Formula	System	Functional	Remark	Initial-state gallium 1s core-electron binding energy minus its mean value in the film without defects [eV]	Initial-state gallium 1s core-electron binding energy minus that of the same atom without the defect [eV]
low-density amorphous InGaZnO4 (5.24 g/cm³)	Ga atom (bonded to 4 O; 2.77 Å from the defect) at an O vacancy holding one H (charge +1; as H on metal; the missing O was bonded to 2 Ga and 1 Zn; nearest metals Ga at 1.7 Å, Zn at 1.8 Å, Ga at 2.8 Å, Zn at 3.4 Å and Ga at 3.7 Å)	r2SCAN	not checked against measurements; a learned potential made the glass; the structure isn't a minimum in HSE06; includes a lasting rearrangement of the glass; without the cell's charged background, about 0.2 eV higher per unit of positive charge; with the core hole its sign may differ	0.60	0.47
glassy Ga2O3	Ga atom (bonded to 5 O; 2.19 Å from the defect) at an O vacancy (charge +2; the missing O was bonded to 3 Ga; nearest metals Ga at 1.8 Å, Ga at 2.2 Å, Ga at 2.4 Å, Ga at 2.4 Å and Ga at 3.2 Å)	r2SCAN	not checked against measurements; a learned potential made the glass; includes a lasting rearrangement of the glass; without the cell's charged background, about 0.2 eV higher per unit of positive charge; with the core hole its sign may differ	0.35	0.33
a-InGaZnO (In:Ga:Zn = 1:2:1)	Ga atom (bonded to 5 O; 3.89 Å from the defect) at an O vacancy (charge +2; the missing O was bonded to 2 In and 1 Ga; nearest metals In at 2.4 Å, Ga at 2.6 Å, Ga at 2.8 Å, In at 3.0 Å and Ga at 3.2 Å)	r2SCAN	not checked against measurements; a learned potential made the glass; without the cell's charged background, about 0.2 eV higher per unit of positive charge; with the core hole its sign may differ	-0.13	0.14
a-In-Ga-O (cation ratio In:Ga = 1:1)	Ga atom (bonded to 5 O; 3.82 Å from the defect) at an O vacancy holding one H (charge -1; as H on metal; the missing O was bonded to 1 In and 2 Ga; nearest metals Ga at 1.9 Å, Ga at 2.1 Å, In at 2.2 Å, In at 3.5 Å and Ga at 3.7 Å)	r2SCAN	not checked against measurements; a learned potential made the glass; metals trap two of the electrons, and in HSE06 such forms are almost never as stable as charge +1; without the cell's charged background, about 0.2 eV higher per unit of positive charge; with the core hole its sign may differ	-0.49	-0.31
a-InGaZnO (In:Ga:Zn = 2:2:1)	Ga atom (bonded to 4 O; 2.43 Å from the defect) at interstitial H (charge -1; as a hydroxyl; nearest metals Zn at 2.3 Å, Ga at 2.4 Å, Ga at 2.4 Å, In at 2.8 Å and In at 2.9 Å)	r2SCAN	not checked against measurements; a learned potential made the glass; it may ionize in a larger cell; metals trap two of the electrons, and in HSE06 such forms are almost never as stable as charge +1; without the cell's charged background, about 0.2 eV higher per unit of positive charge; with the core hole its sign may differ	-0.07	-0.42
a-Ga-Zn-O (cation ratio Ga:Zn = 1:1)	Ga atom (bonded to 4 O; 2.76 Å from the defect) at interstitial H (charge -1; as a hydroxyl; nearest metals Ga at 2.4 Å, Zn at 2.4 Å, Ga at 2.7 Å, Ga at 2.8 Å and Ga at 2.8 Å)	r2SCAN	not checked against measurements; a learned potential made the glass; metals trap two of the electrons, and in HSE06 such forms are almost never as stable as charge +1; includes a lasting rearrangement of the glass; without the cell's charged background, about 0.2 eV higher per unit of positive charge; with the core hole its sign may differ	-0.10	0.21
a-Ga-Zn-O (cation ratio Ga:Zn = 1:2)	Ga atom (bonded to 5 O; 3.46 Å from the defect) at interstitial H (charge -1; as a hydroxyl; nearest metals Ga at 2.3 Å, Zn at 2.4 Å, Ga at 2.7 Å, Ga at 2.8 Å and Zn at 2.9 Å)	r2SCAN	not checked against measurements; a learned potential made the glass; metals trap two of the electrons, and in HSE06 such forms are almost never as stable as charge +1; without the cell's charged background, about 0.2 eV higher per unit of positive charge; with the core hole its sign may differ	-0.15	-0.26
a-InGaZnO (In:Ga:Zn = 1:3:2)	Ga atom (bonded to 4 O; 3.66 Å from the defect) at an O vacancy holding one H (charge -1; as H on metal; the missing O was bonded to 1 In, 1 Ga and 2 Zn; nearest metals Zn at 1.4 Å, Ga at 1.6 Å, Zn at 2.3 Å, In at 2.4 Å and Ga at 3.4 Å)	r2SCAN	not checked against measurements; a learned potential made the glass; it may ionize in a larger cell; metals trap two of the electrons, and in HSE06 such forms are almost never as stable as charge +1; without the cell's charged background, about 0.2 eV higher per unit of positive charge; with the core hole its sign may differ	0.39	-0.03